First-principles data

Task: estimate the Boltzmann equation in r2SCAN result for CaGaO(BO3) in Ccc2, No. 37.
Answer: proportion of κ_L due to wave-like phonon tunnelling at 300 K (Boltzmann equation, r2SCAN) 14.00 %, κ_L anisotropy (max/min) at 300 K from the r²SCAN phonon BTE 1.36, κ_lat along the lowest-conductivity axis (T = 300 K, BTE, r²SCAN) 3.00 W/(m K), r2SCAN average phonon linewidth-to-frequency ratio at 300 K 2.5 % and BTE-calculated mean phonon thermal conductivity κ_ph at 300 K using the r²SCAN functional 3.46 W/(m K)

Task: estimate the Boltzmann equation in r2SCAN+rVV10 result for Cu2CdGeTe3Se in Cm, No. 8.
Answer: proportion of κ_L due to wave-like phonon tunnelling at 300 K (Boltzmann equation, r2SCAN) 2.00 %, κ_L anisotropy (max/min) at 300 K from the r²SCAN phonon BTE 1.22, κ_lat along the lowest-conductivity axis (T = 300 K, BTE, r²SCAN) 3.71 W/(m K), average phonon broadening relative to mode frequency at 300 K from the BTE with the r2SCAN functional 2.20 % and direction-averaged lattice thermal conductivity κ_L at 300 K from dispersion-corrected r2SCAN 4.16 W/(m K)

Task: estimate the Boltzmann equation in r2SCAN result for β-calcium orthosilicate in P2_1/c, No. 14.
Answer: proportion of κ_L due to wave-like phonon tunnelling at 300 K (Boltzmann equation, r2SCAN) 23.73 %, κ_L,max/κ_L,min (r2SCAN, 300 K) 1.32, minimum over directions of the r2SCAN lattice thermal conductivity (LTC) at 300 K 2.58 W/(m K), r2SCAN average phonon linewidth-to-frequency ratio at 300 K 2.7 % and BTE-calculated mean phonon thermal conductivity κ_ph at 300 K using the r²SCAN functional 2.88 W/(m K)

Task: estimate the Boltzmann equation in r2SCAN+rVV10 result for chalcopyrite copper aluminium ditelluride.
Answer: proportion of κ_L due to wave-like phonon tunnelling at 300 K (Boltzmann equation, r2SCAN) 1.00 %, κ_L anisotropy (max/min) at 300 K from the r²SCAN phonon BTE 1.03, κ_lat along the lowest-conductivity axis (T = 300 K, BTE, r²SCAN) 10.71 W/(m K), average frequency-normalised phonon broadening at 300 K from r2SCAN including dispersion interactions 0.9 % and BTE-calculated mean phonon thermal conductivity κ_ph at 300 K using the r²SCAN functional 10.94 W/(m K)
In the lab, it shows a thermal conductivity of 0.032 W/(cm K) (chalcopyrite).